Computed values

Formula & Space group & Case & Method & Result \\
\hline
CaBiAsO$_{6}$ & P312 & (11$\bar{2}$0) plane strained biaxially by +1%, remaining dimensions unchanged & DFT-PBEsol & calculated lowest direct band-gap energy E$_{dir}$ 1.813 eV \\
K$_{2}$EuCdBiSb & I2$_{1}$2$_{1}$2$_{1}$ & - & DFT-HSE06 & magnetic moment 1.2 Bohr magnetons per atom \\
InB4P4Sb & I-4 & - & DFT-HSE06 & calculated lowest direct band-gap energy E$_{dir}$ 2.172 eV \\
Sc$_{5}$Ni$_{3}$ & P4/mmm & - & DFT-PBEsol & bulk modulus 85 GPa \\